Computed values

Calculations on In3AlAs2Sb2 [P3m1] (+1% uniaxial strain along [0001]) with r2SCAN meta-GGA yield an energy relative to the unstrained cell of 0.897 meV/atom and a uniaxial stress, positive in tension of 0.960 GPa.

Calculations on Cu2Ga2STe3 [C2] (+2% biaxial strain in the (001) plane) with N12 yield an energy relative to the unstrained cell of 5.187 meV/atom and a mean in-plane stress, positive in tension of 1.799 GPa.

With PET-OMat-S (machine-learned potential), we obtain for Ge3Si2C [P3m1] (+0.8% biaxial strain in the (11-20) plane) an energy relative to the unstrained cell of 1.356 meV/atom and a mean in-plane stress, positive in tension of 1.438 GPa.

Calculations on HgTe [F-43m] (-4.5% biaxial strain in the (001) plane) with BEEF-vdW yield an energy relative to the unstrained cell of 15.44 meV/atom and a mean in-plane stress, positive in tension of -1.499 GPa.

Calculations on SrCu2Te2 [I4/mmm] (+1.2% uniaxial strain along [100]) with GGA-PBEsol yield an energy relative to the unstrained cell of 0.895 meV/atom and a uniaxial stress, positive in tension of 1.073 GPa.

Calculations on Ga5PAs3Sb [R3m] (+2.25% uniaxial strain along [11-20], other dimensions held) with GGA-PBEsol yield an energy relative to the unstrained cell of 4.103 meV/atom and a uniaxial stress, positive in tension of 2.579 GPa.

Calculations on Ga3Al3TeSe2S3 [P31m] (-1% biaxial strain in the (0001) plane) with r²SCAN+D3(BJ) yield an energy relative to the unstrained cell of 1.947 meV/atom and a mean in-plane stress, positive in tension of -1.305 GPa.

With SevenNet-0 (machine-learned potential), we obtain for Ca3As2P [P-62m] (+1.5% uniaxial strain along [0001]) an energy relative to the unstrained cell of 0.962 meV/atom and a uniaxial stress, positive in tension of 0.779 GPa.

With GGA-PBEsol, we obtain for TiSiC2 [P-4m2] (+2% uniaxial strain along [001]) an energy relative to the unstrained cell of 3.080 meV/atom and a uniaxial stress, positive in tension of 4.463 GPa.

Calculations on epsilon-InSe [P-6m2] (+2.25% shear strain between [1-100] and [0001]) with DFT-LDA yield an energy relative to the unstrained cell of 0.505 meV/atom and a shear stress of 0.247 GPa.

Calculations on tetragonal HfO2 (+5.4% shear strain between [001] and [110]) with r2SCAN meta-GGA yield an energy relative to the unstrained cell of 1.925 meV/atom and a shear stress of 1.055 GPa.

Calculations on Ac2Lu2Te5S [Cm] (-2.4% biaxial strain in the (010) plane, other dimensions held) with GGA-PBEsol yield an energy relative to the unstrained cell of 14.53 meV/atom and a mean in-plane stress, positive in tension of -3.274 GPa.